Simulation summary

We ran r2SCAN on amorphous 55Nb$_2$O$_5$-45Ga$_2$O$_3$ (mol%) (remark: a learned potential made the glass) and found that its static k value is 13.463. When amorphous Si$_{56}$C$_{36}$H$_8$ (2.192 g/cm3) is calculated with r2SCAN (remark: a learned potential made the glass), the static k value is 12.307. When amorphous 40.4In$_2$O$_3$-42.6SnO$_2$-6.6Ga$_2$O$_3$-10.3ZnO (mol%) is calculated with r2SCAN (remark: a learned potential made the glass), the static k value is 15.572. When amorphous Si$_{0.7}$Al$_{0.2}$Ca$_{0.1}$O$_{0.863}$N$_{0.625}$ is calculated with r2SCAN (remark: a learned potential made the glass), the static k value is 7.854. When amorphous 59HfO$_2$-34ZrO$_2$-7SiO$_2$ (mol%) is calculated with r2SCAN (remark: a learned potential made the glass), the static k value is 18.941. We ran r2SCAN on amorphous Ge$_{31}$S$_{40}$Te$_{29}$ (remark: a learned potential made the glass) and found that its static k value is 12.310. When amorphous Hf57Si24Zr13Al6 oxide is calculated with r2SCAN (remark: a learned potential made the glass), the static k value is 13.837. We ran r2SCAN on amorphous 66.7Ta$_2$O$_5$-33.3SrO (mol%) (remark: a learned potential made the glass) and found that its static k value is 16.144. We ran r2SCAN on amorphous Hf50Si30Zr13La7 oxide (remark: a learned potential made the glass) and found that its static k value is 14.193. We ran r2SCAN on amorphous 63.9Ga$_2$O$_3$-36.1SnO$_2$ (mol%) (remark: a learned potential made the glass) and found that its static k value is 12.470. When amorphous 63.9Al$_2$O$_3$-18HfO$_2$-18TiO$_2$ (mol%) is calculated with r2SCAN (remark: a learned potential made the glass), the static k value is 11.314. We ran r2SCAN on amorphous 75.4TiO$_2$-9.3Nb$_2$O$_5$-15.3GeO$_2$ (mol%) (remark: a learned potential made the glass) and found that its static k value is 23.830. When amorphous 50.4In$_2$O$_3$-31.5WO$_3$-7.1Ga$_2$O$_3$-11SnO$_2$ (mol%) is calculated with r2SCAN (remark: a learned potential made the glass), the static k value is 17.337. We ran r2SCAN on amorphous Zn40In28Hf18Ge14 oxide (remark: a learned potential made the glass) and found that its static k value is 15.124. We ran r2SCAN on amorphous Si$_{0.67}$Al$_{0.23}$Zr$_{0.1}$O$_{1.257}$N$_{0.419}$ (remark: a learned potential made the glass) and found that its static k value is 7.211. When amorphous 42.9In$_2$O$_3$-35.7ZnO-21.4WO$_3$ (mol%) is calculated with r2SCAN (remark: a learned potential made the glass), the static k value is 17.319.